Calculated properties

| formula | symmetry | system | functional | remark | result |
|---|---|---|---|---|---|
| 4H-SiC(0001) terminated by one H per top-layer Si atom, after adsorption of 12.2 H nm⁻² | - | removal of one surface atom as SiH3(g), 0.98 nm² surface cell | HSE06//r²SCAN+rVV10 | not checked against measurements; a rebuilt layer, which a real surface needn't reach; an upper bound; on the hexagonally stacked one of this polytype's two terraces | lowest removal energy found among the sites, with any ligands supplied by the surface 3.07 eV |
| initially adsorbate-free Si(111)-(2×2) with adatoms and rest atoms, bearing 3.9 adsorbed HF per nm² | - | removal of one surface atom as SiF2(g), 1.53 nm² surface cell | HSE06//r²SCAN+rVV10 | not checked against measurements; a rebuilt layer, which a real surface needn't reach; an upper bound | lowest removal energy found among the sites, with any ligands supplied by the surface 2.24 eV |
| tetragonal SrTiO3 | I4/mcm | substitutional rhodium on the titanium site, M_tot = 3 μ_B at q = +2, M_tot = 2 μ_B at q = +1 | r²SCAN | depends on the cell's size; the host itself traps this carrier about as well; may include a distortion of the host itself; this method missed its lab check | transition level ε(+1/+2) measured from the VBM 0.30 eV; transition level ε(+1/+2) measured down from the CBM 2.01 eV |
| clean (100)-oriented TiN surface | - | O atom (bonded to C, and to Ti of the surface) of intact adsorbed HCHO, coverage = 0.86/nm2 | PBEsol ΔSCF on r²SCAN+rVV10 geometries | its lab check passed, but had no case like this | O 1s binding energy (referenced to the Fermi level, calibrated to one measured line) 530.64 eV |
| aqueous conversion of [Fe(C4H4O6)(OH)(H2O)3]⁻ (distorted trigonal bipyramidal, quintet, ligand bound by 1 carboxyl O, protonated at alcohol O ×2) to [Fe(C4H3O6)(H2O)3]⁻ (octahedral, quintet, ligand bound by 1 alcohol O, 1 alcohol OH and 1 carboxyl O, protonated at coordinated alcohol O) | - | balanced by liquid water; ligand, in any protonation state: L-tartrate | ωB97M-V/SMD//B3LYP-D4 with no outer waters | not checked against measurements | standard Gibbs free energy change at 25 °C -0.2 kJ mol⁻¹ |
| α-cristobalite SiO2(101) with 4.9 single silanols per nm² | - | reaction O-SiH2I* + OH → O-SiHI* + H2O (hydrogen abstraction by a radical; following O-H* + SiH2I2 → O-SiH2I* + HI; the grafted Si is bonded to one O of the surface), 1.63 nm² cell | r²SCAN+rVV10 | - | energy of the slab's highest occupied state with respect to vacuum prior to reaction -7.12 eV; slab LUMO energy relative to vacuum before the reaction step -1.46 eV; vacuum-referenced highest occupied level of the reacted slab once any volatile product has desorbed -5.73 eV; lowest unoccupied eigenvalue of the final-state slab (E_vac = 0, any gas-phase product removed) -3.41 eV |
| CH2 on Ir(111) in the presence of preadsorbed Cp (1.9 × 10¹⁴ cm⁻²) | - | surface cell area 1.61 nm² | rev-vdW-DF2 | an adsorbed state may be short-lived; the layer has a lower arrangement that the search missed | Bader charge on the adsorbate (net) -0.26 e; work-function difference between the surface with and without the adsorbate -0.02 eV; highest harmonic vibrational frequency of the adsorbate 2960 1/cm |
| initially bare Ag(111), after adsorbing 10.4 S per nm² | - | reaction S(g) → S(surface), 0.86 nm² cell | r²SCAN+rVV10 | this method missed its lab check; a rebuilt layer, which a real surface needn't reach | average reaction energy from zero to this coverage -3.65 eV |
| monoclinic HfO2 | P21/c | Al on Hf's site next to S on O's site, charge 0, spin 1/2, on the O site with 3 Hf at a mean 2.08 Å, about C1 symmetry, nucleus: O with 3 Hf at 2.09 to 2.12 Å, 3.04 Å from the atom with the most spin | HSE | this charge is never the stable one | a_iso(¹⁷O) -4.85 MHz; ¹⁷O anisotropic hfi parameter (A∥ − a)/2 -3.23 MHz; oxygen-17 quadrupole coupling constant (QCC) 1.75 MHz; quadrupolar asymmetry parameter ηQ 0.69; spin density integrated over the atom's Voronoi cell 0.022 electrons; s contribution to the site's PAW-sphere spin magnetisation 0.001 electrons |
| an intermediate of the gas-phase oxidative addition Ni(CO)3 + HBr → NiHBr(CO)3 | - | singlet, with both the old and the new bonds | PW6B95-D3(BJ)//ωB97X-D3(BJ) | not checked against measurements | relative enthalpy ΔH at 298 K (isolated reactants taken as zero) -7.0 kJ mol⁻¹ |
| one additional Ar atom incorporated in an amorphous Ta2N matrix | - | mean over sampled cells, zero-point vibrations neglected | r²SCAN | not checked against measurements; the glass itself settled at a site, which makes this unsure; a most stable site has a host atom moved to another place, and a lower one may have been missed; a site's energy may be too low, if the glass itself settled; a learned potential made the glass | E_sol per atom at the most stable site, Ar gas reference 3.44 eV |
| m-ZrO2 | - | complex formed by the oxygen vacancy and substitutional germanium on the zirconium site, charge +1, spin 1/2, on the O site with 3 Zr at a mean 2.09 Å, about C1 symmetry, nucleus: O with 1 Ge at 1.87 Å and 3 Zr at 2.19 to 2.34 Å, 1.87 Å from the atom with the most spin | r²SCAN on HSE06 geometries | this charge is never the stable one; in a test radical the isotropic part was over 25% off the all-electron value | a_iso(¹⁷O) -10.5 MHz; ¹⁷O anisotropic hfi parameter (A∥ − a)/2 -3.98 MHz |
| oxygen vacancy near the a-SiO2/β-Ga2O3(-201) interface | - | site 6.1 Å inside β-Ga2O3, measured from interface 1, coordinated by 4 Ga | HSE | one site in one model; a metastable level; not converged with the cell's size; this method missed its lab check | vertical level above valence band of β-Ga2O3 (charge +1 to +2) 2.70 eV; reorganization energy in the final charge state, q = +1 → +2 1.11 eV; mass-weighted structural difference between the equilibrium geometries in charge states +2 and +1 3.1 amu^½ Å |
| dissociation of adsorbed MoCl5 into adsorbed MoCl4 and Cl on Cl-precovered Mo(321) (7.2 Cl atoms per nm²) | - | surface cell area 1.11 nm² | harmonic transition-state theory on rev-vdW-DF2 | this method missed its lab check on clean surfaces' barriers; the layer rearranges into a higher form than its reference, and a lower one may exist; an adsorbed state may be short-lived; it may split as it lands; the barrier may be too high, as the path starts above the reactants' lowest state; no saddle was found on the path | log10 of the reverse rate constant in s⁻¹ at 300 °C, per site at unit coverages -6.6 |
| a free-standing (111) film of 6 cation layers cut from cubic (fluorite, Fm-3m) CeO2 | - | 1×2 cell, bare, doped with 2 La for Ce and 1 O vacancy per 102 Å² cell, dopants in the middle layers | r²SCAN on r²SCAN+rVV10 geometries | not checked against measurements | solution energy (taking up hexagonal La2O3 and giving off fluorite CeO2) 0.209 eV per La; absolute change in vacuum-level offset upon doping 0.12 eV |
| TaSi2 | P6_222 | V_Si–P complex, P coordinated by 5 Ta and 7 Si, vacancy formation energy included, P referenced to P2 gas and removed Si to elemental Si | RPBE on rescaled r²SCAN geometries | not checked against measurements | solution energy without ZPE correction -0.54 eV; solution energy including r2SCAN zero-point energy -0.51 eV |